{"compound": "Co2Zr3Ge3", "space_group": "Cmcm, orthorhombic", "method": "r2SCAN", "density of states at the Fermi level [per eV per atom]": 0.58}